Computed values

Task: estimate the r2SCAN ΔSCF result for a Mg–Se defect pair (Mg_Ga–Se_As) in ZB gallium arsenide (charge 0, atom: Mg with 3 As at 2.53 Å and 1 Se at 2.59 Å, part of the defect) (remark: such values missed their lab check, which had only other elements; one k-point can split like atoms by about 0.3 eV; the frozen core may make Mg's shifts 10 to 20% too large).
Answer: Mg 2p XPS chemical shift vs. Mg on the Ga site (q = -1) 0.66 eV, initial-state Mg 2p binding-energy shift with respect to the Mg_Ga defect with charge -1 0.60 eV and final-state contribution to the Mg 2p core-level shift relative to Mg on the Ga site in charge state -1 0.06 eV

Q: What does r2SCAN+rVV10//rev-vdW-DF2 give for atomic H adsorbed on Rh(211) precovered with 2.2 acac per nm² (1.78 nm² cell, acac: acetylacetonate) (remark: the same calculation in rev-vdW-DF2 missed its lab check on clean surfaces; the slab's lower magnetic state isn't used)?
A: The E_form (ref. H2(g)) is -0.52 eV.

Q: What does PBEsol ΔSCF on r2SCAN+rVV10 geometries give for an O atom (in C5H8O2; bonded to C, and to Si of the surface; accepting an H bond from O) of reacted acetylacetone (enol) (turned into C6H11O2 (with CH3 from the slab, on Si)) on a-SiO2 carrying 2.1 trimethylsilyloxy groups and 2.1 OH per square nanometre (at a coverage of 0.69/nm²) (remark: its lab check passed, but had no case like this; one small patch, and a learned potential made the glass; the surface is metastable, as it has a lower form; other products may be lower)?
A: The O 1s core-level binding energy (CLBE, from the surface's pre-adsorption vacuum level, aligned to one measured peak) is 536.71 eV and the ΔE_B(O 1s) relative to the substrate line is -0.84 eV.

Task: estimate the DFT (r2SCAN) result for the H-decorated V_O near the interface between SiO2 and GaN(1-100) (0.7 angstroms inside the SiO2 (amorphous) from interface 1) (remark: one site in one model; a metastable level in HSE06; the passivant doesn't stay bonded at the defect; its depth differs with its charge; the same calculation in HSE06 missed its lab check).
Answer: +3/+2 trap level above the GaN valence band edge 0.44 eV